Calculated properties

linear response in r²SCAN run on CuCdSb (F-43m) finished: electron-phonon coupling constant λ = 0.32
linear response in PBEsol run on SrLuAu4 (P4/mmm) finished: electron-phonon coupling constant λ = 0.25